Computed values

K<sub>6</sub>SrO<sub>4</sub> [P-43m] by r²SCAN -> magnetic moment per atom 0.00 μ_B/atom
KCaCoH<sub>6</sub> [F-43m] by r²SCAN -> magnetic moment per atom 0.00 μ_B/atom
Sr2W2O3N3 [R-3m] by r²SCAN -> magnetic moment per atom 0.00 μ_B/atom
Zr3Zn [P4/mmm] by PBEsol -> magnetic moment per atom 0.00 μ_B/atom
YScSe<sub>2</sub> [P-3m1] by r²SCAN -> magnetic moment per atom 0.00 μ_B/atom
VMnCo<sub>3</sub>Sn [C2/m] by r²SCAN (remark: the magnetic order is undecided) -> magnetic moment per atom 0.00 μ_B/atom
Cs<sub>2</sub>TiH<sub>6</sub> [R32] by r²SCAN -> magnetic moment per atom 0.00 μ_B/atom
ScAl<sub>2</sub>B<sub>6</sub> [P6/mmm] by r²SCAN -> magnetic moment per atom 0.00 μ_B/atom
CaCu<sub>2</sub>Te<sub>2</sub> [P-3m1] by r²SCAN+rVV10 -> magnetic moment per atom 0.00 μ_B/atom
Ba2MgF6 [P-3m1] by r²SCAN -> magnetic moment per atom 0.00 μ_B/atom
CuNiCr<sub>2</sub>O<sub>6</sub> [R3] by r²SCAN+U -> magnetic moment per atom 0.10 μ_B/atom
HgPbBi [P-6m2] by r²SCAN -> magnetic moment per atom 0.00 μ_B/atom
CdTlAs [P3m1] by r²SCAN -> magnetic moment per atom 0.00 μ_B/atom
KNaNb<sub>2</sub>O<sub>6</sub> [Cm] by r²SCAN -> magnetic moment per atom 0.00 μ_B/atom
Li<sub>3</sub>PtH<sub>3</sub> [P4/mmm] by r²SCAN -> magnetic moment per atom 0.00 μ_B/atom
NdTaO4 [P2/c] by r²SCAN (remark: 4f moments left out) -> magnetic moment per atom 0.00 μ_B/atom
PdSbPo [R3] by PBEsol -> magnetic moment per atom 0.00 μ_B/atom
LiWO<sub>3</sub> [R3c] by r²SCAN -> magnetic moment per atom 0.00 μ_B/atom
AgGeBSe4 [I-4] by r²SCAN+rVV10 -> magnetic moment per atom 0.00 μ_B/atom
Nd<sub>3</sub>PaN<sub>4</sub> [Pm-3m] by r²SCAN+rVV10 (remark: 4f moments left out) -> magnetic moment per atom 0.00 μ_B/atom
La<sub>3</sub>Ga [Cmcm] by r²SCAN -> magnetic moment per atom 0.00 μ_B/atom
Na<sub>2</sub>BeGeO<sub>4</sub> [I-4] by r²SCAN -> magnetic moment per atom 0.00 μ_B/atom
Mg<sub>3</sub>Al<sub>2</sub>O<sub>6</sub> [C2/m] by r²SCAN -> magnetic moment per atom 0.00 μ_B/atom
Hg4SiSe6 [Cc] by r²SCAN+rVV10 -> magnetic moment per atom 0.00 μ_B/atom
spinel MgSc<sub>2</sub>Se<sub>4</sub> by HSE06 -> magnetic moment per atom 0.00 μ_B/atom
Cd(NO3)Br [P21] by r²SCAN+rVV10 -> magnetic moment per atom 0.00 μ_B/atom
ZrBe [Cmcm] by r²SCAN (remark: the magnetic order is undecided) -> magnetic moment per atom 0.29 μ_B/atom
Ti<sub>3</sub>PdO [Pm-3m] by r²SCAN -> magnetic moment per atom 0.20 μ_B/atom
BaCu<sub>2</sub>SnSe<sub>4</sub> [Ama2] by r²SCAN -> magnetic moment per atom 0.00 μ_B/atom
Li<sub>3</sub>BaCd<sub>2</sub>P<sub>3</sub> [R3m] by r²SCAN -> magnetic moment per atom 0.00 μ_B/atom
CaSn<sub>3</sub>As<sub>4</sub> [Pm-3m] by r²SCAN+rVV10 -> magnetic moment per atom 0.00 μ_B/atom
MnGa<sub>4</sub> [Im-3m] by r²SCAN -> magnetic moment per atom 0.00 μ_B/atom